Relaxed structures from a DFT study of interstitial H near the interface of h-BN on monolayer WSe2

They can include metastable forms and reference structures, such as a clean host or a free molecule. Learned potentials proposed many of the starting structures, and made any amorphous part.

A periodic cell (B84HN84Se32W16, net moment 1 μB), relaxed in r2SCAN+rVV10:
217
Lattice="13.1978 0 0 0 11.4296 0 0 0 16.7688" pbc="T T T"
H 1.891 2.633 1.449
Se 1.86 0.578 1.559
Se 5.184 0.716 1.577
Se 8.463 0.726 1.609
Se 11.738 0.715 1.581
Se 0.084 3.647 1.563
Se 6.838 3.592 1.601
Se 10.084 3.598 1.597
Se 3.647 3.665 1.563
Se 1.863 6.453 1.574
Se 5.194 6.461 1.598
Se 8.464 6.452 1.606
Se 11.738 6.455 1.599
Se 0.197 9.275 1.592
Se 3.52 9.273 1.596
Se 6.819 9.304 1.608
Se 10.101 9.296 1.608
W 1.873 2.631 3.135
W 5.194 2.61 3.248
W 11.719 2.61 3.25
W 0.215 5.523 3.246
W 3.517 5.532 3.247
W 0.175 11.182 3.245
W 3.547 11.188 3.244
W 8.465 2.636 3.275
W 6.825 5.496 3.274
W 10.102 5.494 3.274
W 1.855 8.332 3.259
W 5.172 8.346 3.272
W 8.459 8.348 3.278
W 11.755 8.345 3.272
W 6.808 11.207 3.269
W 10.114 11.202 3.269
Se 1.863 0.744 4.859
Se 5.161 0.726 4.933
Se 8.463 0.724 4.935
Se 11.76 0.725 4.931
Se 0.23 3.567 4.86
Se 3.496 3.579 4.862
Se 6.806 3.581 4.933
Se 10.114 3.588 4.938
Se 1.863 6.44 4.93
Se 5.165 6.44 4.933
Se 8.464 6.447 4.947
Se 11.767 6.436 4.931
Se 0.214 9.302 4.927
Se 3.505 9.299 4.921
Se 6.81 9.308 4.94
Se 10.108 9.299 4.94
B 2.447 0.326 8.359
B 9.046 0.326 8.377
N 3.861 0.598 8.357
N 10.46 0.598 8.369
B 0.091 1.142 8.356
B 6.69 1.142 8.37
N 1.505 1.415 8.368
N 8.103 1.415 8.39
B 4.333 1.958 8.363
B 10.932 1.958 8.372
N 5.747 2.231 8.359
N 12.346 2.231 8.352
B 1.977 2.775 8.37
B 8.576 2.775 8.394
N 3.391 3.046 8.376
N 9.989 3.046 8.396
B 6.219 3.591 8.367
B 12.818 3.591 8.357
N 1.034 3.864 8.366
N 7.634 3.864 8.386
B 3.862 4.407 8.361
B 10.461 4.407 8.374
N 5.276 4.68 8.359
N 11.875 4.68 8.358
B 1.505 5.224 8.357
B 8.104 5.224 8.375
N 2.92 5.496 8.352
N 9.519 5.496 8.368
B 5.747 6.041 8.373
B 12.345 6.041 8.368
N 0.562 6.312 8.361
N 7.161 6.312 8.373
B 3.391 6.857 8.363
B 9.99 6.857 8.374
N 4.804 7.13 8.386
N 11.403 7.13 8.388
B 1.033 7.673 8.369
B 7.632 7.673 8.381
N 2.448 7.946 8.357
N 9.047 7.946 8.371
B 5.276 8.49 8.392
B 11.875 8.49 8.392
N 0.091 8.761 8.391
N 6.69 8.761 8.4
B 2.92 9.306 8.362
B 9.519 9.306 8.376
N 4.334 9.579 8.38
N 10.933 9.579 8.387
B 0.563 10.122 8.367
B 7.161 10.122 8.379
N 1.976 10.394 8.353
N 8.575 10.394 8.371
B 4.805 10.939 8.366
B 11.404 10.939 8.37
N 6.219 11.211 8.364
N 12.818 11.211 8.357
N 2.445 0.329 11.634
N 9.044 0.329 11.644
B 3.859 0.601 11.635
B 10.458 0.601 11.642
N 0.088 1.146 11.635
N 6.687 1.146 11.642
B 1.503 1.418 11.633
B 8.102 1.418 11.643
N 4.331 1.962 11.636
N 10.93 1.962 11.64
B 5.745 2.234 11.639
B 12.344 2.234 11.636
N 1.974 2.778 11.633
N 8.573 2.778 11.643
B 3.388 3.05 11.634
B 9.987 3.05 11.641
N 6.216 3.595 11.641
N 12.815 3.595 11.635
B 1.031 3.867 11.633
B 7.63 3.867 11.643
N 3.859 4.411 11.635
N 10.458 4.411 11.641
B 5.274 4.683 11.639
B 11.872 4.683 11.638
N 1.503 5.228 11.634
N 8.102 5.228 11.644
B 2.917 5.5 11.635
B 9.516 5.5 11.643
N 5.745 6.044 11.641
N 12.344 6.044 11.638
B 0.56 6.316 11.636
B 7.159 6.316 11.644
N 3.388 6.86 11.637
N 9.987 6.86 11.644
B 4.802 7.133 11.639
B 11.401 7.133 11.641
N 1.031 7.677 11.636
N 7.63 7.677 11.645
B 2.445 7.949 11.636
B 9.044 7.949 11.645
N 5.273 8.493 11.641
N 11.872 8.493 11.641
B 0.088 8.765 11.637
B 6.688 8.765 11.644
N 2.917 9.309 11.636
N 9.516 9.309 11.645
B 4.331 9.582 11.638
B 10.93 9.582 11.642
N 0.56 10.126 11.636
N 7.159 10.126 11.645
B 1.974 10.398 11.635
B 8.573 10.398 11.645
N 4.802 10.942 11.639
N 11.401 10.942 11.641
B 6.216 11.214 11.642
B 12.815 11.214 11.637
B 2.447 0.325 14.903
B 9.046 0.325 14.915
N 3.861 0.597 14.911
N 10.46 0.597 14.916
B 0.09 1.142 14.909
B 6.69 1.142 14.917
N 1.504 1.415 14.892
N 8.103 1.414 14.902
B 4.333 1.958 14.905
B 10.931 1.958 14.908
N 5.747 2.23 14.921
N 12.346 2.23 14.916
B 1.976 2.775 14.883
B 8.575 2.774 14.896
N 3.39 3.046 14.883
N 9.989 3.046 14.891
B 6.219 3.591 14.915
B 12.817 3.591 14.908
N 1.034 3.863 14.894
N 7.633 3.863 14.903
B 3.862 4.407 14.903
B 10.46 4.406 14.91
N 5.276 4.679 14.918
N 11.874 4.679 14.915
B 1.505 5.224 14.906
B 8.104 5.223 14.918
N 2.919 5.495 14.913
N 9.518 5.495 14.924
B 5.747 6.041 14.912
B 12.345 6.04 14.908
N 0.561 6.312 14.91
N 7.16 6.312 14.921
B 3.391 6.857 14.91
B 9.989 6.857 14.918
N 4.804 7.129 14.897
N 11.403 7.129 14.898
B 1.033 7.673 14.903
B 7.632 7.673 14.916
N 2.447 7.945 14.915
N 9.046 7.945 14.927
B 5.276 8.489 14.895
B 11.875 8.489 14.893
N 0.091 8.761 14.885
N 6.69 8.76 14.896
B 2.92 9.306 14.909
B 9.518 9.306 14.92
N 4.334 9.578 14.898
N 10.933 9.578 14.904
B 0.562 10.121 14.904
B 7.161 10.121 14.915
N 1.976 10.394 14.912
N 8.575 10.394 14.926
B 4.805 10.938 14.911
B 11.403 10.938 14.914
N 6.219 11.21 14.921
N 12.818 11.21 14.917

A periodic cell (B84HN84Se32W16, charge -1), relaxed in r2SCAN+rVV10:
217
Lattice="13.1978 0 0 0 11.4296 0 0 0 16.7688" pbc="T T T"
H 1.573 5.234 0.449
Se 1.571 6.604 1.423
Se 1.574 1.001 1.594
Se 4.866 1.012 1.587
Se 8.171 1.014 1.591
Se 11.476 1.009 1.587
Se 3.219 3.866 1.568
Se 6.517 3.867 1.581
Se 9.822 3.872 1.582
Se 13.121 3.861 1.568
Se 4.875 6.741 1.579
Se 8.171 6.736 1.581
Se 11.469 6.741 1.578
Se 3.187 9.567 1.609
Se 6.51 9.595 1.589
Se 9.833 9.591 1.586
Se 13.156 9.569 1.609
W 1.573 2.921 3.237
W 8.171 2.925 3.25
W 3.187 5.787 3.206
W 6.522 5.774 3.241
W 9.822 5.779 3.24
W 13.156 5.784 3.208
W 8.173 8.643 3.245
W 3.227 0.062 3.264
W 6.519 0.067 3.254
W 9.825 0.063 3.254
W 13.118 0.064 3.263
W 4.875 2.918 3.256
W 11.468 2.916 3.255
W 1.571 8.646 3.336
W 4.859 8.646 3.256
W 11.485 8.646 3.255
Se 1.574 1.026 4.918
Se 4.875 1.023 4.924
Se 8.172 1.018 4.914
Se 11.468 1.022 4.923
Se 3.214 3.895 4.897
Se 6.521 3.88 4.914
Se 9.82 3.884 4.912
Se 13.125 3.89 4.897
Se 1.572 6.714 4.921
Se 4.862 6.725 4.897
Se 8.171 6.735 4.902
Se 11.482 6.726 4.898
Se 3.237 9.602 4.949
Se 6.521 9.589 4.913
Se 9.823 9.584 4.914
Se 13.104 9.607 4.949
B 12.903 3.508 8.349
B 3.946 4.323 8.349
B 1.59 5.14 8.349
B 8.189 5.14 8.348
N 3.004 5.413 8.348
N 9.603 5.413 8.346
B 2.532 0.242 8.371
B 9.131 0.242 8.372
N 3.946 0.513 8.366
N 10.545 0.513 8.368
B 0.176 1.059 8.364
B 6.775 1.059 8.364
N 1.59 1.331 8.391
N 8.189 1.331 8.392
B 4.418 1.874 8.358
B 11.017 1.874 8.36
N 5.832 2.147 8.355
N 12.431 2.147 8.354
B 2.062 2.691 8.369
B 8.661 2.691 8.372
N 3.476 2.962 8.365
N 10.075 2.962 8.368
B 6.304 3.508 8.35
N 1.119 3.779 8.357
N 7.718 3.779 8.358
B 10.546 4.323 8.35
N 5.36 4.596 8.352
N 11.959 4.596 8.353
B 5.831 5.957 8.363
B 12.431 5.957 8.365
N 0.646 6.228 8.364
N 7.245 6.228 8.36
B 3.476 6.773 8.358
B 10.075 6.774 8.357
N 4.889 7.046 8.386
N 11.488 7.046 8.386
B 1.119 7.589 8.36
B 7.717 7.589 8.357
N 2.533 7.862 8.354
N 9.132 7.862 8.353
B 5.361 8.405 8.373
B 11.96 8.405 8.372
N 0.176 8.677 8.373
N 6.775 8.677 8.371
B 3.004 9.222 8.355
B 9.603 9.223 8.354
N 4.419 9.494 8.367
N 11.018 9.494 8.363
B 0.647 10.038 8.358
B 7.246 10.038 8.357
N 2.061 10.311 8.363
N 8.66 10.311 8.36
B 4.889 10.855 8.356
B 11.488 10.855 8.356
N 6.303 11.128 8.354
N 12.902 11.128 8.356
N 2.531 0.247 11.622
N 9.13 0.247 11.631
B 3.945 0.52 11.624
B 10.544 0.519 11.628
N 0.174 1.064 11.621
N 6.773 1.064 11.629
B 1.589 1.336 11.619
B 8.187 1.336 11.629
N 4.417 1.88 11.621
N 11.015 1.88 11.625
B 5.83 2.152 11.624
B 12.43 2.152 11.62
N 2.06 2.697 11.614
N 8.659 2.697 11.627
B 3.474 2.969 11.616
B 10.073 2.969 11.624
N 6.302 3.513 11.623
N 12.901 3.513 11.614
B 1.117 3.785 11.613
B 7.716 3.785 11.625
N 3.945 4.329 11.613
N 10.544 4.329 11.621
B 5.359 4.602 11.618
B 11.958 4.602 11.616
N 1.588 5.146 11.607
N 8.187 5.146 11.624
B 3.002 5.418 11.612
B 9.601 5.418 11.623
N 5.831 5.962 11.62
N 12.43 5.962 11.614
B 0.646 6.234 11.612
B 7.244 6.234 11.624
N 3.474 6.779 11.613
N 10.073 6.779 11.623
B 4.888 7.051 11.619
B 11.487 7.051 11.62
N 1.117 7.595 11.614
N 7.716 7.595 11.626
B 2.531 7.867 11.616
B 9.13 7.867 11.627
N 5.359 8.412 11.623
N 11.958 8.411 11.621
B 0.175 8.684 11.619
B 6.773 8.684 11.627
N 3.003 9.228 11.62
N 9.601 9.228 11.629
B 4.417 9.5 11.623
B 11.016 9.5 11.626
N 0.646 10.044 11.622
N 7.245 10.044 11.63
B 2.06 10.316 11.621
B 8.659 10.316 11.631
N 4.888 10.861 11.627
N 11.487 10.861 11.627
B 6.302 11.133 11.629
B 12.901 11.133 11.624
N 1.12 3.781 14.838
N 3.008 5.417 14.845
N 0.647 6.234 14.835
N 4.892 7.05 14.845
N 11.49 7.05 14.849
B 2.533 0.246 14.882
B 9.133 0.246 14.894
N 3.947 0.518 14.89
N 10.546 0.518 14.894
B 0.178 1.062 14.883
B 6.777 1.063 14.9
N 1.591 1.334 14.853
N 8.19 1.335 14.873
B 4.419 1.879 14.889
B 11.019 1.878 14.892
N 5.834 2.151 14.899
N 12.433 2.151 14.884
B 2.062 2.695 14.851
B 8.663 2.695 14.887
N 3.477 2.966 14.861
N 10.077 2.967 14.884
B 6.305 3.512 14.897
B 12.906 3.512 14.87
N 7.72 3.784 14.895
B 3.948 4.328 14.865
B 10.549 4.328 14.893
N 5.363 4.6 14.879
N 11.961 4.601 14.875
B 1.591 5.143 14.869
B 8.191 5.144 14.902
N 9.605 5.417 14.903
B 5.833 5.961 14.873
B 12.433 5.962 14.854
N 7.247 6.232 14.889
B 3.478 6.777 14.853
B 10.077 6.778 14.889
B 1.12 7.593 14.858
B 7.72 7.593 14.898
N 2.535 7.866 14.864
N 9.134 7.866 14.903
B 5.363 8.409 14.878
B 11.962 8.41 14.87
N 0.178 8.682 14.863
N 6.777 8.681 14.89
B 3.006 9.226 14.889
B 9.605 9.227 14.907
N 4.421 9.498 14.893
N 11.019 9.499 14.894
B 0.649 10.042 14.891
B 7.248 10.042 14.909
N 2.062 10.315 14.891
N 8.661 10.315 14.907
B 4.891 10.859 14.907
B 11.49 10.859 14.903
N 6.305 11.132 14.913
N 12.904 11.132 14.901

A periodic cell (B84HN84Se32W16, charge -1), relaxed in r2SCAN+rVV10:
217
Lattice="13.1978 0 0 0 11.4296 0 0 0 16.7688" pbc="T T T"
H 1.735 5.022 0.45
Se 2.921 4.345 1.422
Se 1.389 1.416 1.58
Se 7.972 1.428 1.605
Se 11.274 1.43 1.583
Se 4.679 1.467 1.613
Se 6.297 4.26 1.61
Se 9.618 4.279 1.587
Se 12.922 4.286 1.564
Se 1.372 7.144 1.562
Se 4.69 7.138 1.581
Se 7.97 7.132 1.593
Se 11.268 7.143 1.576
Se 3.037 10.004 1.586
Se 6.328 10.002 1.591
Se 9.634 10 1.583
Se 12.934 9.998 1.579
W 12.927 0.476 3.242
W 1.404 3.357 3.205
W 3.016 6.154 3.205
W 12.928 6.188 3.228
W 4.678 9.042 3.248
W 7.986 9.046 3.25
W 11.285 9.046 3.244
W 3.047 0.476 3.257
W 6.326 0.468 3.267
W 9.635 0.471 3.254
W 4.694 3.326 3.34
W 7.981 3.335 3.268
W 11.276 3.331 3.255
W 6.33 6.167 3.259
W 9.63 6.185 3.25
W 1.383 9.048 3.251
Se 1.383 1.438 4.897
Se 7.984 1.42 4.922
Se 11.286 1.426 4.914
Se 3.013 4.29 4.918
Se 9.638 4.285 4.923
Se 12.95 4.282 4.894
Se 1.388 7.126 4.892
Se 4.666 7.129 4.901
Se 7.977 7.14 4.912
Se 11.285 7.14 4.906
Se 3.033 9.994 4.914
Se 6.33 9.982 4.917
Se 9.639 9.993 4.914
Se 12.934 10.001 4.909
Se 4.683 1.403 4.951
Se 6.355 4.288 4.956
B 12.958 3.393 8.348
N 1.174 3.664 8.346
B 1.645 5.025 8.348
B 1.174 7.474 8.344
N 0.231 8.563 8.346
N 4.474 9.379 8.349
N 11.072 9.379 8.346
B 11.544 10.74 8.349
B 2.587 0.127 8.37
B 9.186 0.127 8.375
N 4.001 0.398 8.366
N 10.6 0.398 8.36
B 0.232 0.944 8.363
B 6.83 0.944 8.377
N 1.646 1.215 8.384
N 8.245 1.215 8.398
B 4.473 1.759 8.357
B 11.072 1.76 8.351
N 5.888 2.032 8.367
N 12.487 2.032 8.352
B 2.117 2.576 8.357
B 8.716 2.575 8.368
N 3.531 2.848 8.355
N 10.13 2.848 8.357
B 6.358 3.393 8.362
N 7.773 3.664 8.359
B 4.001 4.209 8.361
B 10.6 4.209 8.358
N 5.415 4.481 8.376
N 12.014 4.481 8.363
B 8.244 5.025 8.358
N 3.059 5.299 8.366
N 9.658 5.299 8.367
B 5.887 5.841 8.375
B 12.486 5.841 8.364
N 0.702 6.113 8.352
N 7.301 6.113 8.364
B 3.531 6.658 8.366
B 10.13 6.659 8.368
N 4.945 6.93 8.388
N 11.544 6.93 8.383
B 7.773 7.474 8.355
N 2.588 7.747 8.351
N 9.187 7.747 8.358
B 5.416 8.29 8.361
B 12.015 8.29 8.354
N 6.83 8.563 8.358
B 3.059 9.108 8.35
B 9.658 9.108 8.354
B 0.702 9.924 8.353
B 7.301 9.924 8.363
N 2.115 10.196 8.366
N 8.714 10.196 8.372
B 4.944 10.74 8.356
N 6.358 11.013 8.371
N 12.957 11.013 8.36
N 2.586 0.13 11.619
N 9.185 0.13 11.632
B 4 0.402 11.623
B 10.599 0.402 11.627
N 0.229 0.947 11.617
N 6.828 0.947 11.632
B 1.643 1.219 11.616
B 8.242 1.219 11.632
N 4.471 1.763 11.623
N 11.07 1.763 11.624
B 5.885 2.035 11.628
B 12.485 2.035 11.618
N 2.115 2.58 11.612
N 8.713 2.58 11.63
B 3.529 2.852 11.617
B 10.128 2.852 11.626
N 6.357 3.396 11.627
N 12.956 3.396 11.612
B 1.172 3.668 11.611
B 7.771 3.668 11.629
N 4 4.212 11.615
N 10.599 4.212 11.621
B 5.414 4.484 11.623
B 12.013 4.484 11.615
N 1.643 5.029 11.606
N 8.242 5.029 11.628
B 3.057 5.301 11.612
B 9.656 5.301 11.625
N 5.886 5.845 11.624
N 12.484 5.845 11.612
B 0.701 6.117 11.61
B 7.299 6.117 11.628
N 3.529 6.662 11.614
N 10.127 6.661 11.624
B 4.943 6.934 11.622
B 11.542 6.933 11.618
N 1.172 7.478 11.611
N 7.771 7.478 11.63
B 2.586 7.75 11.614
B 9.185 7.75 11.628
N 5.414 8.294 11.626
N 12.013 8.294 11.618
B 0.229 8.566 11.616
B 6.828 8.566 11.63
N 3.058 9.111 11.619
N 9.656 9.111 11.629
B 4.471 9.383 11.624
B 11.07 9.383 11.624
N 0.701 9.927 11.617
N 7.3 9.927 11.633
B 2.115 10.199 11.619
B 8.714 10.199 11.632
N 4.943 10.743 11.628
N 11.542 10.743 11.624
B 6.357 11.016 11.632
B 12.956 11.016 11.62
N 1.647 1.213 14.844
N 1.175 3.661 14.845
N 3.063 5.297 14.834
B 12.489 5.841 14.847
N 0.702 6.114 14.832
N 11.545 6.929 14.849
B 2.589 0.125 14.875
B 9.188 0.126 14.893
N 4.003 0.397 14.894
N 10.602 0.397 14.898
B 0.234 0.942 14.87
B 6.832 0.943 14.896
N 8.246 1.214 14.878
B 4.475 1.758 14.892
B 11.074 1.758 14.898
N 5.889 2.031 14.898
N 12.488 2.031 14.879
B 2.118 2.574 14.853
B 8.717 2.574 14.902
N 3.532 2.846 14.866
N 10.132 2.847 14.901
B 6.36 3.392 14.898
B 12.96 3.392 14.865
N 7.775 3.663 14.91
B 4.003 4.208 14.859
B 10.603 4.208 14.888
N 5.418 4.48 14.867
N 12.016 4.48 14.859
B 1.646 5.025 14.865
B 8.246 5.024 14.907
N 9.66 5.297 14.89
B 5.889 5.84 14.874
N 7.303 6.112 14.898
B 3.533 6.656 14.854
B 10.132 6.657 14.883
N 4.947 6.929 14.852
B 1.175 7.472 14.865
B 7.774 7.473 14.909
N 2.59 7.745 14.873
N 9.189 7.746 14.903
B 5.418 8.288 14.894
B 12.017 8.289 14.88
N 0.232 8.562 14.878
N 6.832 8.561 14.908
B 3.06 9.105 14.893
B 9.659 9.106 14.906
N 4.475 9.377 14.907
N 11.074 9.378 14.904
B 0.704 9.922 14.884
B 7.302 9.923 14.906
N 2.117 10.194 14.879
N 8.716 10.195 14.895
B 4.946 10.739 14.908
B 11.545 10.739 14.901
N 6.36 11.012 14.9
N 12.959 11.012 14.883

A periodic cell (B84HN84Se32W16, charge +1), relaxed in HSE06+D3(BJ):
217
Lattice="13.1978 0 0 0 11.4296 0 0 0 16.7688" pbc="T T T"
Se 1.764 0.103 1.617
Se 5.068 0.098 1.617
Se 8.365 0.104 1.613
Se 11.664 0.099 1.614
Se 0.114 2.96 1.617
Se 6.719 2.96 1.617
Se 10.016 2.956 1.614
Se 1.766 5.817 1.62
Se 5.066 5.822 1.62
Se 8.365 5.813 1.615
Se 11.665 5.818 1.615
Se 0.117 8.672 1.615
Se 3.416 8.677 1.617
Se 6.718 8.672 1.614
Se 10.015 8.673 1.611
Se 3.417 2.96 1.667
W 1.751 2 3.273
W 5.084 1.997 3.273
W 8.367 2.008 3.262
W 11.665 2.005 3.263
W 0.117 4.864 3.267
W 3.417 4.882 3.277
W 6.715 4.864 3.267
W 10.016 4.861 3.262
W 1.766 7.722 3.265
W 5.069 7.725 3.265
W 8.368 7.72 3.262
W 11.664 7.722 3.262
W 0.117 10.577 3.263
W 3.416 10.583 3.266
W 6.718 10.577 3.263
W 10.015 10.578 3.26
Se 1.762 0.099 4.918
Se 5.07 0.094 4.918
Se 8.366 0.103 4.91
Se 11.663 0.099 4.91
Se 0.109 2.96 4.919
Se 3.417 2.956 4.91
Se 6.724 2.959 4.919
Se 10.016 2.956 4.911
Se 1.761 5.821 4.92
Se 5.071 5.826 4.92
Se 8.368 5.815 4.911
Se 11.661 5.82 4.912
Se 0.114 8.672 4.912
Se 3.417 8.676 4.913
Se 6.72 8.672 4.911
Se 10.015 8.674 4.911
B 2.466 0.513 8.301
B 9.065 0.513 8.295
N 3.88 0.786 8.302
N 10.479 0.786 8.295
B 0.11 1.33 8.298
B 6.709 1.33 8.297
N 1.524 1.603 8.296
N 8.123 1.603 8.291
B 4.351 2.147 8.315
B 10.95 2.147 8.31
N 5.765 2.418 8.307
N 12.364 2.418 8.305
B 1.996 2.963 8.31
B 8.595 2.963 8.305
N 3.409 3.236 8.337
N 10.008 3.235 8.329
B 6.238 3.779 8.304
B 12.836 3.779 8.304
N 1.053 4.052 8.301
N 7.652 4.052 8.297
B 3.881 4.595 8.32
B 10.48 4.595 8.314
N 5.295 4.867 8.313
N 11.894 4.867 8.309
B 1.524 5.412 8.3
B 8.123 5.412 8.295
N 2.939 5.684 8.306
N 9.538 5.684 8.299
B 5.766 6.228 8.299
B 12.365 6.228 8.297
N 0.581 6.501 8.3
N 7.179 6.501 8.297
B 3.409 7.045 8.299
B 10.008 7.045 8.293
N 4.823 7.318 8.294
N 11.422 7.317 8.29
B 1.052 7.862 8.312
B 7.651 7.862 8.309
N 2.466 8.133 8.305
N 9.065 8.133 8.3
B 5.295 8.678 8.306
B 11.894 8.678 8.303
N 0.11 8.95 8.329
N 6.709 8.95 8.328
B 2.938 9.493 8.303
B 9.537 9.493 8.298
N 4.353 9.767 8.297
N 10.951 9.767 8.293
B 0.582 10.31 8.315
B 7.181 10.31 8.313
N 1.996 10.582 8.311
N 8.595 10.582 8.305
B 4.824 11.127 8.298
B 11.422 11.127 8.294
N 6.238 11.399 8.302
N 12.837 11.399 8.301
N 2.466 0.514 11.644
N 9.065 0.514 11.628
B 3.88 0.784 11.64
B 10.479 0.786 11.626
N 0.109 1.33 11.639
N 6.708 1.33 11.637
B 1.522 1.601 11.641
B 8.123 1.602 11.628
N 10.95 2.147 11.631
B 5.767 2.419 11.641
B 12.364 2.419 11.632
N 8.594 2.963 11.632
B 3.409 3.235 11.645
B 10.008 3.236 11.627
N 6.237 3.779 11.645
N 12.836 3.78 11.639
B 1.05 4.053 11.642
B 7.652 4.052 11.631
N 10.479 4.596 11.63
B 5.296 4.869 11.641
B 11.892 4.869 11.63
N 1.523 5.412 11.646
N 8.122 5.412 11.632
B 2.936 5.686 11.642
B 9.537 5.685 11.627
N 5.765 6.228 11.638
N 12.364 6.229 11.633
B 0.579 6.502 11.633
B 7.18 6.501 11.629
N 3.408 7.045 11.639
N 10.007 7.045 11.629
B 4.823 7.317 11.631
B 11.421 7.318 11.627
N 1.052 7.861 11.633
N 7.651 7.861 11.628
B 2.465 8.134 11.63
B 9.065 8.134 11.625
N 5.293 8.677 11.63
N 11.893 8.678 11.629
B 0.108 8.95 11.627
B 6.708 8.95 11.625
N 2.937 9.494 11.632
N 9.536 9.494 11.627
B 4.351 9.765 11.628
B 10.95 9.766 11.625
N 0.58 10.31 11.632
N 7.179 10.311 11.629
B 1.993 10.581 11.631
B 8.594 10.583 11.625
N 4.822 11.127 11.637
N 11.421 11.127 11.629
B 6.237 11.398 11.63
B 12.835 11.398 11.629
N 4.351 2.147 11.66
N 1.995 2.963 11.661
N 3.88 4.595 11.66
B 6.724 1.312 14.95
B 10.945 2.137 14.947
N 12.362 2.41 14.949
N 10.007 3.227 14.934
B 12.82 3.771 14.949
B 10.476 4.587 14.948
N 2.469 8.13 14.95
B 5.304 8.674 14.945
N 0.114 8.943 14.937
N 6.713 8.943 14.93
B 0.581 10.302 14.945
B 7.189 10.299 14.942
N 1.999 10.579 14.95
B 4.836 11.109 14.948
N 6.243 11.389 14.946
B 2.465 0.5 14.963
B 9.07 0.502 14.963
N 3.885 0.776 14.957
N 10.481 0.777 14.966
B 0.095 1.317 14.952
N 1.52 1.595 14.966
N 8.127 1.593 14.962
B 4.394 2.093 14.986
N 5.771 2.407 14.953
B 1.935 2.946 14.996
B 8.597 2.954 14.954
B 6.248 3.773 14.963
N 1.049 4.045 14.964
N 7.65 4.044 14.966
B 3.903 4.647 14.995
N 5.298 4.864 14.956
N 11.892 4.86 14.951
B 1.52 5.413 14.971
B 8.126 5.407 14.967
N 2.942 5.683 14.963
N 9.538 5.676 14.966
B 5.777 6.235 14.954
B 12.363 6.221 14.967
N 0.584 6.493 14.968
N 7.183 6.495 14.96
B 10.011 7.037 14.972
B 3.416 7.055 14.953
N 4.827 7.313 14.957
N 11.426 7.309 14.977
B 1.054 7.858 14.95
B 7.658 7.856 14.951
N 9.069 8.124 14.966
B 11.896 8.67 14.963
B 2.943 9.489 14.95
B 9.541 9.484 14.967
N 4.357 9.759 14.951
N 10.954 9.757 14.974
N 8.599 10.572 14.956
B 11.421 11.117 14.967
N 12.837 11.39 14.955
N 3.411 3.229 15.225
H 3.415 3.204 16.286
